Computed values

crystal, symmetry, functional, plasma frequency [eV], square root of the mean-square Fermi velocity [×10⁵ m/s], λ × ρ_0 [×10⁻¹⁶ Ω m²], minimum unscreened plasma frequency [eV], maximum plasma frequency [eV], resistivity–mean free path product along the best axis [×10⁻¹⁶ Ω m²]
AlCuHf, Imma, r²SCAN, 3.96, 4.14, 14.2, 3.71, 4.37, 12.1
Mg8Sc2Y, C2/m, r²SCAN, 3.18, 3.77, 20.2, 2.90, 3.58, 17.1
Sr2Au3Zn6, P-62m, r²SCAN, 4.79, 6.79, 15.5, 4.34, 5.58, 11.2
Cd2Th, P6/mmm, r²SCAN, 5.25, 6.20, 11.5, 3.48, 7.65, 5.70
AuB2Pt2, I4/mmm, r²SCAN, 6.01, 8.99, 12.8, 4.04, 6.78, 10.2
Ge3Ir6SiSr, P-6m2, r²SCAN, 3.44, 4.91, 21.4, 3.43, 3.44, 21.1
LaMg2Ni, Cmcm, r²SCAN, 3.15, 3.64, 20.0, 2.22, 4.01, 13.2
GaSi2Y2, Immm, r²SCAN, 4.29, 5.58, 16.4, 3.15, 5.21, 12.2
Pd4GaAs, Pnma, r²SCAN, 3.50, 5.94, 25.2, 3.21, 3.80, 21.4
CCuNb3, Cmcm, r²SCAN, 3.16, 2.63, 14.1, 2.21, 4.06, 9.41
CaSe8Ta4, R-3m, r²SCAN, 3.28, 4.34, 22.6, 1.08, 3.94, 16.1
NbTa10, C2/m, r²SCAN, 7.41, 5.53, 5.20, 6.83, 8.13, 4.22
Zr5GaSb2, I4/mcm, r²SCAN, 2.80, 3.56, 24.2, 1.99, 3.94, 13.5
NP3Te4Y8, R-3m, r²SCAN, 2.94, 4.96, 29.8, 1.77, 3.38, 22.9
Al11AuMg17, Cm, r²SCAN, 3.98, 6.12, 20.4, 3.92, 4.09, 19.4
Bi5La8Sb, I-4, r2SCAN+rVV10, 1.30, 1.58, 53.6, 1.24, 1.33, 50.8
Np2PaRb3Se6, C2/m, r2SCAN+rVV10, 0.75, 1.18, 127, 0.62, 0.95, 87.0
Ga2PdPt9, P4/mmm, r²SCAN, 4.08, 3.26, 10.4, 3.57, 4.31, 9.53
Ca2Cu3Ge5, Ibam, r²SCAN, 4.07, 6.72, 22.3, 2.62, 5.43, 14.0
La4AuGeN, Cmcm, r²SCAN, 0.66, 2.06, 259, 0.58, 0.78, 204
PtZnZr, Pnma, r²SCAN, 3.72, 4.21, 16.0, 2.90, 4.18, 12.7
AgCSc2Y, P4/mmm, r²SCAN, 2.88, 3.52, 21.2, 1.90, 3.26, 17.1
Ba2Cu6GaSi, R-3m, r²SCAN, 3.24, 4.12, 20.9, 2.40, 3.58, 17.5
HfIrNiRh, Pmmm, r²SCAN, 5.03, 4.30, 9.13, 4.46, 5.46, 7.26